DFT results

DFT-PBEsol gives the solute In on the (111) surface of Co [Fm-3m] (unreconstructed, with the B step (close-packed, with a triangular microfacet), on the vicinal (332) surface with terraces 11.3 Å wide, one In per 7.3 Å of step, with In in place of a top-layer Co atom in the terrace's middle) a magnetic moment of In of 0.1 μB.
DFT-r2SCAN gives interstitial indium diffusion in tetragonal NTi2 [No. 136] a magnetic moment of In (at the transition state) of 0 μB, a relaxation volume (at the transition state) of 19.1 Å³, a shortest In-Ti distance (at the transition state) of 2.36 Å and a shortest In-N distance (at the transition state) of 2.55 Å.